DFT results

1. amorphous In-Ga-Zn oxide (In:Ga:Zn = 1:2:1), Zn atom (bonded to 3 O and 1 H; to 4 O without the defect; 1.77 Å from the defect) at an O vacancy holding two H (charge +2; as one H on metal and a hydroxyl; the missing O was bonded to 1 In, 1 Ga and 1 Zn; nearest metals Zn at 1.9 Å, Ga at 2.1 Å, In at 2.9 Å, Ga at 3.3 Å and Ga at 3.3 Å): LAK on r2SCAN geometries (remark: such values missed their lab check; a learned potential made the glass) C_Q(⁶⁷Zn) 14.5 MHz
2. unpassivated clean InN(112̄0) surface, reaction H2O(g) → OH* + H* (dissociative adsorption; OH goes to the In atom and H to the N atom) at two bonded surface atoms (bare In and bare N), in-plane supercell area 1.40 nm²: rev-vdW-DF2//r2SCAN+rVV10 (remark: not checked against measurements) ΔE_ads before reaction (negative if bound) -1.27 eV, reaction energy ΔE, separated reactants → product -1.42 eV
3. dissociation of adsorbed N₂ into 2 adsorbed N atoms on Ir(100): r2SCAN+rVV10//rev-vdW-DF2 (remark: not checked against measurements) ΔE of reaction with adsorbates at infinite separation 0.26 eV
4. low-cristobalite SiO₂(101) (single-silanol coverage: 4.9 nm⁻²), loss peak (mostly the O-H stretch of weakly hydrogen-bonded OH bonded to Si; the higher in wavenumber of 2 such) in the infrared difference spectrum (after less before, reacting groups only, field normal to the surface, 20 cm-1 line width) of the step Al-O-H* + HfCl4 → Al-O-HfCl3* + HCl (earlier: AlMe3 monomer binds at O-H and loses Me as CH4, then H2O replaces the grafted group's Me with OH, releasing CH4 (twice)), 1.6 nm² per periodic cell: r2SCAN+rVV10 (remark: such values missed their lab check in r2SCAN+rVV10; the product may have lower forms) harmonic normal-mode frequency 3778 cm⁻¹